monoclinic C$_2$H$_7$N$_4$O$_5$PZn (P2$_1$/c, #14) was studied in r2SCAN+rVV10, where its m$_h$* (DOS) equals 18 m0, its valence band effective density of states N$_v$ at room temperature equals 1.8e+21 per cm³ and its energy separation ΔE to the next valence band equals 0.00 eV. orthorhombic VSe$_2$ (Fmm2, #42) was studied in r2SCAN+rVV10, where its m$_h$* (DOS) equals 1.9 m0, its valence band effective density of states N$_v$ at room temperature equals 6.6e+19 per cm³ and its VB1–VB2 splitting in the spin channel of the VBM equals 0.38 eV. monoclinic YPaS$_4$ (C2/m, #12) was studied in r2SCAN+rVV10, where its m$_h$* (DOS) equals 1.1 m0, its valence band effective density of states N$_v$ at room temperature equals 2.9e+19 per cm³ and its energy separation ΔE to the next valence band equals 0.77 eV. monoclinic PbVOBr$_4$ (C2, #5) was studied in r2SCAN+U+rVV10, where its m$_h$* (DOS) equals 3.9 m0, its valence band effective density of states N$_v$ at room temperature equals 2e+20 per cm³ and its VB1–VB2 splitting in the spin channel of the VBM equals 0.37 eV. Within r2SCAN+rVV10, monoclinic CeHCl$_5$ (C2/c, #15) is found to have a m$_h$* (DOS) of 7.0 m0, a valence band effective density of states N$_v$ at room temperature of 4.6e+20 per cm³ and an energy separation ΔE to the next valence band of 0.00 eV. Within r2SCAN+rVV10, C5H3ClCuN2O2 (Pbcm) is found to have a m$_h$* (DOS) of 4.7 m0, a valence band effective density of states N$_v$ at room temperature of 2.5e+20 per cm³ and a VB1–VB2 splitting in the spin channel of the VBM of 0.32 eV. Within r2SCAN+rVV10, triclinic AuSnPSe$_3$ (P$\bar{1}$, #2) is found to have a m$_h$* (DOS) of 1.1 m0, a valence band effective density of states N$_v$ at room temperature of 3.1e+19 per cm³ and an energy separation ΔE to the next valence band of 0.21 eV. monoclinic SnTe$_2$Se$_6$ (C2/m, #12) was studied in r2SCAN+rVV10, where its m$_h$* (DOS) equals 3.2 m0, its valence band effective density of states N$_v$ at room temperature equals 1.5e+20 per cm³ and its energy separation ΔE to the next valence band equals 0.04 eV.